First-principles data

HSE run on cubic silver vanadium telluride (Ag₃VTe₄) (P-43m) finished: calculated minimum vertical gap between the valence and conduction bands = 1.35 eV
r²SCAN+rVV10 run on Ca3Sn4Se7 (R3) finished: ΔEf = -1.22 eV atom⁻¹
r²SCAN+U run on cubic perovskite strontium cobaltite finished: ρ = 5.77 g/cm3, E_compound − E_competing phases = 82 meV atom⁻¹, density of states at the Fermi level = 0.22 per eV per atom [measured: density 5.605 g/cm³ (perovskite, from unit-cell volume)]
r²SCAN+rVV10 run on cubic lanthanum ytterbium bismuth telluride (LaYbBiTe) (F-43m), (100)-oriented surface finished: surface energy γ = 0.57 J/m²
GGA-PBE run on tetragonal La-Ir compound La₂Ir (I4/mcm) finished: ΔEf = -0.49 eV atom⁻¹
VASP (PBEsol with hybrid band edges) run on 10^17.5 cm⁻³ As-doped ZnTe from growth at 320 °C and anion share 0 (remark: in holes, at the solubility limit) finished: log₁₀(doping limit/cm⁻³) = 17.12
r²SCAN run on rhombohedral titanium ruthenium germanide (Ti₃Ru₅Ge₂) (R-3m) finished: volume per atom = 13.9 Å³/atom
r²SCAN, with faces that a learned potential relaxed and DFT didn't run on rhombohedral Sr-Nd-Ni compound Sr₃NdNi₄ (R-3m) finished: E_form of a 5 nm particle from MLFF-relaxed slabs not re-relaxed in DFT = 0.050 eV atom⁻¹
r²SCAN+rVV10 run on Cs2HfI6 (Fm-3m) finished: magnetic moment = 0.00 μB per atom
r²SCAN run on hexagonal Pt-Ga compound Pt₅Ga (P6₃/mcm), (21-30)-oriented surface finished: surface energy γ = 1.49 J/m²
r²SCAN+rVV10 run on rhombohedral zirconium lead carbide (Zr₃Pb₂C₂) (R-3m) finished: ρ = 9.21 g/cm3, E_compound − E_competing phases = 79 meV atom⁻¹, cohesive energy of the solid = 6.36 eV atom⁻¹, density of states at the Fermi level = 0.31 per eV per atom
the study of a defect (r²SCAN, against HSE06's band edges) run on orthorhombic rubidium stannate (Cmcm), Hᵢ finished: formation energy of the defect with the Fermi level at mid-gap, under growth conditions that favour it = -0.29 eV